r2SCAN predicts that Ba3In2O5Cl2 (I4/mmm) has an electric field gradient Vzz at In of 7.54 ×10²¹ V/m², an electric field gradient asymmetry η at the indium nucleus of 0.00, a magnitude of the In quadrupole coupling constant of 141 MHz, a frequency of the uppermost In NQR line of 23.5 MHz, an electric field gradient Vzz at Cl of 1.96 ×10²¹ V/m² and an electric field gradient asymmetry η at the chlorine nucleus of 0.00.

r2SCAN gives RbCuAm2S4 (Cmcm) a site-projected magnetic moment of Cu of -0.16 Bohr magnetons and a site-projected magnetic moment of Am of 5.94 Bohr magnetons.

r2SCAN gives Na2Ga2GeS6 (Fdd2) a bulk modulus B0 of 29 GPa.

r2SCAN gives GSO (gadolinium oxyorthosilicate) an electric field gradient Vzz at Si of 2.51 ×10²¹ V/m² and an electric field gradient asymmetry η at the silicon nucleus of 0.92.

r2SCAN predicts that Co6NiP4 (P-6m2) has a ρλ along the worst axis of 34.1 ×10⁻¹⁶ Ω m².

r2SCAN predicts that GdAuSe2 (P-42_1m) has a band center ε_4p − E_VBM of occupied Se states of -2.81 eV.

r2SCAN+rVV10 predicts that C16H12 (P2_1/c) has an electron DOS effective mass of 7.3 m₀, an effective conduction band density of states (300 K) of 4.9e+20 cm^-3, an energy difference between the first and second conduction bands of 0.00 eV, a hole effective mass mh* of 4.7 m₀, a hole density-of-states effective mass of 7.5 m₀ and a valence-band effective DOS at 300 K of 5.2e+20 cm^-3.

r2SCAN+rVV10 gives Na2LaInCl6 (R3) a magnitude of the In quadrupole coupling constant of 47.5 MHz and a frequency of the uppermost In NQR line of 7.91 MHz.

r2SCAN predicts that TaMnRu2 (P4/mmm) has a calculated SOC-corrected band gap of 0.00 eV.

r2SCAN predicts that YMg4Ru (Cmmm) has a Drude plasma energy ħΩ_p of 3.21 eV, an rms band velocity at the Fermi level of 4.32 ×10⁵ m/s, a figure of merit ρ0λ of 22.1 ×10⁻¹⁶ Ω m², a lowest plasma frequency ωp of 2.62 eV, a maximum Drude plasma frequency of 3.83 eV and a product of resistivity and electron mean free path along the most favourable axis of 16.9 ×10⁻¹⁶ Ω m².

r2SCAN+rVV10 predicts that RaAcAgS3 (C2/m) has a calculated lowest direct bandgap of 1.57 eV and a calculated SOC-corrected band gap of 1.55 eV.

r2SCAN gives Zr2ZnN (P6_3/mmc) a width of the energy range where the principal components of Re ε differ in sign of 0.02 eV and an average interband ε₂ between 800 and 2500 nm of 26.

r2SCAN gives ThFe2Al10 (Cmcm) (remark: metallic, and in good metals electrons carry most of the heat) a bulk-to-shear modulus ratio of 1.21, a vl of 6.53 km s⁻¹, a transverse acoustic velocity of 4.10 km s⁻¹, a Debye-averaged speed of sound of 4.51 km s⁻¹, a Debye temp. of 536 K and a minimum lattice thermal conductivity of 1.3 W/m·K.

r2SCAN+rVV10 gives Na2Tl3AgBr6 (C2/m) a mean net atomic charge of Na from Bader analysis of 0.87 e, a mean net atomic charge of Tl from Bader analysis of 0.66 e, a mean net atomic charge of Ag from Bader analysis of 0.53 e and a mean net atomic charge of Br from Bader analysis of -0.71 e.

r2SCAN gives Ti4Pt2In5 (P2/m) a N(EF) including spin-orbit coupling of 0.35 per eV per atom.

r2SCAN gives CsPb (I4_1/acd) an electron DOS effective mass of 0.41 m₀, an effective conduction band density of states (300 K) of 6.5e+18 cm^-3, an energy difference between the first and second conduction bands of 0.00 eV, a hole effective mass mh* of 0.75 m₀, a hole density-of-states effective mass of 0.67 m₀ and a valence-band effective DOS at 300 K of 1.4e+19 cm^-3.